Q: What does transition-state theory on HSE06-D3(BJ)//r2SCAN+rVV10 give for bis(cyclopentadienyl)ruthenium adsorbed on F-terminated amorphous Al<sub>2</sub>O<sub>3</sub> (7.2 F nm⁻²) (cell footprint 1.11 nm²) (remark: not checked against measurements; one patch of a glass that a learned potential made; the slab has a lower form)?
A: The Arrhenius E<sub>a</sub> for molecular desorption at 250 °C is 0.97 eV, the log10 of the molecular desorption rate constant in s⁻¹ at 150 °C is 5.1, the log10 of the molecular desorption rate constant in s⁻¹ at 250 °C is 7.3, the log10 of the molecular desorption rate constant in s⁻¹ at 350 °C is 8.8 and the log10 of the molecular desorption rate constant in s⁻¹ at 450 °C is 9.8.

Q: What does transition-state theory on r2SCAN+rVV10 give for bis(ethylcyclopentadienyl)ruthenium adsorbed on a full inhibitor layer of benzoic acid (bound by PhCOOH → C7H5O2* + ½ H2; 1.9 per nm²) on clean Ru(0001) surface (cell footprint 1.57 nm²) (remark: not checked against measurements; with estimated vibrations)?
A: The Arrhenius E<sub>a</sub> for molecular desorption at 250 °C is 0.85 eV, the log10(ν<sub>des</sub> / s⁻¹) for desorption of the intact molecule at 250 °C is 18.2, the log10 of the molecular desorption rate constant in s⁻¹ at 150 °C is 8.1, the log10 of the molecular desorption rate constant in s⁻¹ at 250 °C is 10.1 and the log10 of the molecular desorption rate constant in s⁻¹ at 350 °C is 11.4.

Q: What does transition-state theory on optB88-vdW//r2SCAN+rVV10 give for GaCl3 adsorbed on a full inhibitor layer of (dimethylamino)trimethylsilane (bound by SiMe3(NMe2) + H* → SiC3H9* + C2H7N; 2.5 per nm²), less one molecule per cell, on amorphous HfO<sub>2</sub> surface with an OH density of 6.7 nm⁻² (cell footprint 1.19 nm²) (remark: not checked against measurements; one patch of a glass that a learned potential made; with estimated vibrations)?
A: The Arrhenius E<sub>a</sub> for molecular desorption at 250 °C is 1.81 eV, the log10 of the molecular desorption rate constant in s⁻¹ at 150 °C is -3.4, the log10 of the molecular desorption rate constant in s⁻¹ at 250 °C is 0.7 and the log10 of the molecular desorption rate constant in s⁻¹ at 350 °C is 3.5.

Task: estimate the transition-state theory on rev-vdW-DF2//r2SCAN+rVV10 result for WCl5 adsorbed on a full inhibitor layer of butanethiol (bound by BuSH → C4H9S* + ½ H2; 6.1 per nm²) on clean W(110) surface (cell footprint 1.48 nm²) (remark: not checked against measurements; the adsorbed precursor is ionized, so this holds only at about one per cell; with estimated vibrations).
Answer: Arrhenius E<sub>a</sub> for molecular desorption at 400 °C 0.85 eV, log10 of the molecular desorption rate constant in s⁻¹ at 250 °C 8.7, log10 of the molecular desorption rate constant in s⁻¹ at 400 °C 10.6 and log10 of the molecular desorption rate constant in s⁻¹ at 550 °C 11.7

Q: What does transition-state theory on rev-vdW-DF2//r2SCAN+rVV10 give for Mo(CO)6 adsorbed on a full inhibitor layer of iodoethane (bound by EtI → C2H5* + I*; 1.7 per nm²), less one molecule per cell, on bare (100) face of TiN (cell footprint 1.78 nm²) (remark: not checked against measurements; its electronic state is in doubt; with estimated vibrations)?
A: The Arrhenius E<sub>a</sub> for molecular desorption at 250 °C is 0.98 eV, the log10 of the molecular desorption rate constant in s⁻¹ at 150 °C is 7.2, the log10 of the molecular desorption rate constant in s⁻¹ at 250 °C is 9.5 and the log10 of the molecular desorption rate constant in s⁻¹ at 350 °C is 11.0.

Task: estimate the transition-state theory on optB88-vdW//r2SCAN+rVV10 result for (1,3-cyclohexadiene)(methylcyclopentadienyl)iridium adsorbed on a full inhibitor layer of (dimethylamino)trimethylsilane (bound by SiMe3(NMe2) + H* → SiC3H9* + C2H7N; 2.8 per nm²), less one molecule per cell, on amorphous SiO<sub>2</sub> surface with an OH density of 4.1 nm⁻² (cell footprint 1.45 nm²) (remark: not checked against measurements; one patch of a glass that a learned potential made; the slab has a lower form; with estimated vibrations).
Answer: Arrhenius E<sub>a</sub> for molecular desorption at 250 °C 0.82 eV, log10 of the molecular desorption rate constant in s⁻¹ at 150 °C 8.5, log10 of the molecular desorption rate constant in s⁻¹ at 250 °C 10.3 and log10 of the molecular desorption rate constant in s⁻¹ at 350 °C 11.6

Q: What does transition-state theory on optB88-vdW//r2SCAN+rVV10 give for H2 adsorbed on amorphous WO3 with 4.1 OH per nm² (a model of tungsten's native oxide), carrying the product of O-H* + Mo(NtBu)2(NMe2)2 → O-Mo(NtBu)2(NMe2)* + HNMe2 (cell footprint 1.46 nm²) (remark: not checked against measurements; one patch of a glass that a learned potential made; the precursor's own reaction is doubtful)?
A: The Arrhenius E<sub>a</sub> for molecular desorption at 250 °C is 0.04 eV, the log10 of the molecular desorption rate constant in s⁻¹ at 150 °C is 12.6, the log10 of the molecular desorption rate constant in s⁻¹ at 250 °C is 12.7, the log10 of the molecular desorption rate constant in s⁻¹ at 350 °C is 12.8 and the log10 of the molecular desorption rate constant in s⁻¹ at 450 °C is 12.8.

Task: estimate the transition-state theory on rev-vdW-DF2//r2SCAN+rVV10 result for (ethylcyclopentadienyl)(pyrrolyl)ruthenium adsorbed on distorted bare cubic TaN(100) surface (cell footprint 1.54 nm²) (remark: not checked against measurements; a structure isn't fully relaxed; its electronic state is in doubt; the adsorbed molecule has a nearly broken bond; the ideal slab's distortion is peculiar to this cell).
Answer: Arrhenius E<sub>a</sub> for molecular desorption at 250 °C 2.83 eV, log10 of the molecular desorption rate constant in s⁻¹ at 150 °C -15.6, log10 of the molecular desorption rate constant in s⁻¹ at 250 °C -9.2, log10 of the molecular desorption rate constant in s⁻¹ at 350 °C -4.8 and log10 of the molecular desorption rate constant in s⁻¹ at 450 °C -1.7